When TlNa2PSe4 in #121 (6 GPa) is calculated with AK13, the average high-frequency dielectric constant is 5.356, the n_avg (long-wavelength limit, mean over directions) is 2.314 and the ne − no is 0.100. When Au2ZnCl4 in I-4 is calculated with r2SCAN (remark: doubtful), the average high-frequency dielectric constant is 4.090 and the n_avg (long-wavelength limit, mean over directions) is 2.022. When PbZrO3 (PZO) in #148 is calculated with PBEsol, the average high-frequency dielectric constant is 5.326, the n_avg (long-wavelength limit, mean over directions) is 2.308 and the ne − no is -0.106. Experimentally, PbZrO3 (Pbam) has an electronic permittivity of 4.8 and a refractive index of 2.16 (at 589 nm, least principal value). When MgBe3H4F4 in C2 is calculated with r2SCAN, the average high-frequency dielectric constant is 2.020 and the n_avg (long-wavelength limit, mean over directions) is 1.421. We ran r2SCAN+D3(BJ)-ATM on Pd2RbCs3Te4 in #5 (remark: doubtful) and found that its average high-frequency dielectric constant is 6.514 and its n_avg (long-wavelength limit, mean over directions) is 2.552. When spinel cadmium indate (biaxially strained by -1% in the (110) plane) is calculated with r2SCAN+D3(BJ)-ATM, the average high-frequency dielectric constant is 4.351 and the n_avg (long-wavelength limit, mean over directions) is 2.086. When ordered AgI0.5Cl0.5 in #123 is calculated with r2SCAN+D3(BJ), the average high-frequency dielectric constant is 5.518 and the n_avg (long-wavelength limit, mean over directions) is 2.349. We ran r2SCAN+D3(BJ) on Ta4Sr2Ca3Ba3O18 in #174 and found that its average high-frequency dielectric constant is 3.583, its n_avg (long-wavelength limit, mean over directions) is 1.893 and its ne − no is -0.108. We ran LDA on RbHO in #36 and found that its average high-frequency dielectric constant is 2.666 and its n_avg (long-wavelength limit, mean over directions) is 1.633. We ran r2SCAN on ZnMgGeSe2S2 in #5 and found that its average high-frequency dielectric constant is 5.603 and its n_avg (long-wavelength limit, mean over directions) is 2.367. We ran AM05 on beta-lutetium pyrosilicate and found that its average high-frequency dielectric constant is 3.276 and its n_avg (long-wavelength limit, mean over directions) is 1.810. Measurements on Lu2Si2O7 (C2/m) find a refractive index of 1.74 (Ce-doped). We ran r2SCAN+D3(BJ)-ATM on Cu2ZnSiS4 (copper zinc silicon sulfide) in #31 (10 GPa) and found that its average high-frequency dielectric constant is 6.867 and its n_avg (long-wavelength limit, mean over directions) is 2.620. When InAcTe2 in #11 is calculated with PBEsol, the average high-frequency dielectric constant is 14.52 and the n_avg (long-wavelength limit, mean over directions) is 3.810. When CsVOBr3Cl in P1 is calculated with PBEsol (remark: doubtful), the average high-frequency dielectric constant is 4.152 and the n_avg (long-wavelength limit, mean over directions) is 2.038. When Zn3Be2STe4 in #160 is calculated with PBEsol (remark: doubtful), the average high-frequency dielectric constant is 8.063 and the n_avg (long-wavelength limit, mean over directions) is 2.840. We ran PBEsol on ZnCa2PAs in #36 (remark: doubtful) and found that its average high-frequency dielectric constant is 10.44 and its n_avg (long-wavelength limit, mean over directions) is 3.231. When LuNbO4 (lutetium niobate) in #125 is calculated with r2SCAN+D3(BJ), the average high-frequency dielectric constant is 4.753, the n_avg (long-wavelength limit, mean over directions) is 2.180 and the ne − no is 0.061. When Cd2ZnBeS4 in #111 is calculated with r2SCAN+D4, the average high-frequency dielectric constant is 5.415, the n_avg (long-wavelength limit, mean over directions) is 2.327 and the ne − no is 0.043. We ran r2SCAN on ZnMgGeO4 in #36 and found that its average high-frequency dielectric constant is 3.843 and its n_avg (long-wavelength limit, mean over directions) is 1.960. When AgAlO2 in Pna21 (+4.5% uniaxial strain along [001], other dimensions held) is calculated with PBEsol (remark: doubtful), the average high-frequency dielectric constant is 4.579 and the n_avg (long-wavelength limit, mean over directions) is 2.140. We ran r2SCAN+D3(BJ) on In2MgSe3S in #1 and found that its average high-frequency dielectric constant is 5.596 and its n_avg (long-wavelength limit, mean over directions) is 2.365. When SnCdSeO6 in #149 is calculated with PBEsol (remark: doubtful), the average high-frequency dielectric constant is 4.580 and the n_avg (long-wavelength limit, mean over directions) is 2.140. When rock-salt AgCl in Fm-3m is calculated with r2SCAN+D3(BJ), the average high-frequency dielectric constant is 4.594, the n_avg (long-wavelength limit, mean over directions) is 2.143 and the ne − no is 0.000. When it is measured, the electronic permittivity is 3.92 (298 K) and the refractive index is 2.071 (cubic, 293 K). We ran r2SCAN+D3(BJ) on ordered Mg0.125Zn0.875O in #156 (biaxially strained by +1.5% in the (0001) plane) and found that its average high-frequency dielectric constant is 4.068 and its n_avg (long-wavelength limit, mean over directions) is 2.017. When GaInZn4O7 in #194 (biaxially strained by -2.4% in the (0001) plane) is calculated with PBEsol (remark: doubtful), the average high-frequency dielectric constant is 4.754 and the n_avg (long-wavelength limit, mean over directions) is 2.180. We ran r2SCAN on NaCs5H4F2 in #65 and found that its average high-frequency dielectric constant is 2.637 and its n_avg (long-wavelength limit, mean over directions) is 1.624. When Cs2CdCl3I in I4mm (on the lattice of Cs2PbCl3I) is calculated with PBEsol, the average high-frequency dielectric constant is 2.913, the n_avg (long-wavelength limit, mean over directions) is 1.707 and the ne − no is -0.039. We ran r2SCAN+D3(BJ) on As2O3 (arsenic(III) oxide) in #159 (2.5 GPa) and found that its average high-frequency dielectric constant is 4.456, its n_avg (long-wavelength limit, mean over directions) is 2.111 and its ne − no is 0.260. Measurements on As2O3 (claudetite) at ambient pressure find a refractive index of 1.92 (biaxial crystal). Measurements on As2O3 (claudetite, P21/c) at ambient pressure find a size of the birefringence of 0.14 (greatest minus least index). We ran PBEsol on LaAg5Ba2Se5S in #8 (remark: doubtful) and found that its average high-frequency dielectric constant is 8.522 and its n_avg (long-wavelength limit, mean over directions) is 2.919. We ran PBEsol on Au2InAsS4 in #1 (2 GPa) (remark: doubtful) and found that its average high-frequency dielectric constant is 13.29 and its n_avg (long-wavelength limit, mean over directions) is 3.645. When Ga2Au2Se3S in #8 is calculated with r2SCAN+D3(BJ), the average high-frequency dielectric constant is 7.048 and the n_avg (long-wavelength limit, mean over directions) is 2.655. We ran r2SCAN on La2Au2S5O in P1 (remark: doubtful) and found that its average high-frequency dielectric constant is 8.424 and its n_avg (long-wavelength limit, mean over directions) is 2.902.